crystal & case & method & remark & s-projected atomic spin population (PAW sphere) [electrons] & p component of the local spin magnetization in the PAW sphere [electrons] & d spin density integrated over the atom's PAW sphere [electrons] \\
\hline
amorphous InGaZnO4 of low density (5.53 g/cm³) & Ga atom (neighbours O at 1.84, 1.85 and 1.86 Å; H at 1.62 Å; nearest metal Zn at 2.97 Å; 1.62 Å from the defect) at an O vacancy holding one H (charge 0; as H on metal; the missing O was bonded to 2 In and 1 Ga; nearest metals In at 1.9 Å, Ga at 2.0 Å, In at 2.2 Å, Zn at 3.9 Å and Zn at 3.9 Å) & LAK on r²SCAN geometries & a learned potential made the glass; this form is never the stable one in HSE06 & 0.009 & 0.022 & 0.002 \\